formula & symmetry & theory & remark & result \\
\hline
rhombohedral Ag2SnCl6 & #148 & r²SCAN & doubtful: two programs disagree under PBEsol & hole mass (harmonic mean over directions) 3.972 m_e \\
Cs2SrCdCl6 & Fm-3m & HSE06 & doubtful & hole mass (harmonic mean over directions) 1.899 m_e \\
monoclinic Ga3BP4 & #8 & GAM & - & hole mass (harmonic mean over directions) 0.327 m_e; energy of mixing from BP and GaP in the P63mc structure 194.3 meV/atom \\
InSiCN & P3m1 & PBEsol+D3 & - & hole mass (harmonic mean over directions) 0.530 m_e \\
monoclinic ZnInF5 & #15 & PBEsol & - & hole mass (harmonic mean over directions) 1.937 m_e; shear modulus (Hill average) 32.35 GPa; Young's modulus (Hill average) 87.13 GPa; Poisson's ratio (Hill average) 0.347; longitudinal speed of sound in a polycrystal 5.351 km/s; transverse speed of sound in a polycrystal 2.592 km/s \\
monoclinic In4Al2AsPSb4 & #5 & LAK & - & hole mass (harmonic mean over directions) 0.134 m_e \\
tetragonal Na2MgSiTe4 & #121 & vdW-DF2 & - & hole mass (harmonic mean over directions) 0.781 m_e \\
orthorhombic ordered Cd0.25Zn0.75O & #25 & r²SCAN+D3(BJ) & - & hole mass (harmonic mean over directions) 0.383 m_e \\
rhombohedral InGa5ScP7 & #160 & r²SCAN & - & hole mass (harmonic mean over directions) 0.396 m_e \\
rhombohedral SnAsS3 & #148 & r²SCAN+rVV10 & - & hole mass (harmonic mean over directions) 0.688 m_e; highest zone-centre vibration of the computed cell 400.4 cm⁻¹ \\
Ba2C2Te & C2/m & PBEsol & - & hole mass (harmonic mean over directions) 0.665 m_e; shear modulus (Hill average) 9.56 GPa; Young's modulus (Hill average) 26.30 GPa; Poisson's ratio (Hill average) 0.376; longitudinal speed of sound in a polycrystal 3.194 km/s \\
orthorhombic Sr2ZnO3 & #71 & BEEF-vdW & - & hole mass (harmonic mean over directions) 1.848 m_e; shear modulus (Hill average) 45.04 GPa; Young's modulus (Hill average) 115.3 GPa; Poisson's ratio (Hill average) 0.280; longitudinal speed of sound in a polycrystal 5.383 km/s \\
Cd2HgZnTe4 & Pm & HSE06 & - & hole mass (harmonic mean over directions) 0.188 m_e; energy of mixing from Cd3ZnTe4 and Hg3ZnTe4 in the Amm2 structure 0.782 meV/atom \\
trigonal Mg2CdZn3Te6 & #156 & HLE17 & - & hole mass (harmonic mean over directions) 0.483 m_e \\
cubic ZnTa2N4 & #227 & r²SCAN+D3(BJ)-ATM & - & hole mass (harmonic mean over directions) 0.323 m_e \\
SiGe3S8 & P1 & r²SCAN+D3(BJ) & - & hole mass (harmonic mean over directions) 1.456 m_e; highest zone-centre vibration of the computed cell 557.4 cm⁻¹; energy of mixing from SiS2 and GeS2 in the P21/c structure 0.796 meV/atom \\
orthorhombic MgSiPAs & #24 & r²SCAN & - & hole mass (harmonic mean over directions) 0.318 m_e \\
rhombohedral Sc2ZnO4 & #160 & LDA & - & hole mass (harmonic mean over directions) 1.023 m_e \\
rhombohedral RbAlSbH & #160 & PBEsol & doubtful & hole mass (harmonic mean over directions) 0.272 m_e \\
PNO2F6 & C2/m & rVV10 & doubtful & hole mass (harmonic mean over directions) 9.066 m_e \\
orthorhombic ordered Mg0.8Zn0.2O & #71 & TM & doubtful & hole mass (harmonic mean over directions) 2.155 m_e \\
trigonal ordered HfS0.5Se1.5 & #164 & r²SCAN & - & hole mass (harmonic mean over directions) 0.285 m_e \\
rhombohedral SbInS3 & #161 & vdW-DF & - & hole mass (harmonic mean over directions) 1.016 m_e; elastic constant C11 55.73 GPa; elastic constant C12 40.87 GPa; elastic constant C13 16.07 GPa; elastic constant C33 41.49 GPa \\
cubic BaPb3F8 & #221 & PBEsol & - & hole mass (harmonic mean over directions) 3.605 m_e; shear modulus (Hill average) 24.21 GPa; Young's modulus (Hill average) 65.35 GPa; elastic constant C11 108.1 GPa; elastic constant C12 54.38 GPa; elastic constant C44 22.61 GPa \\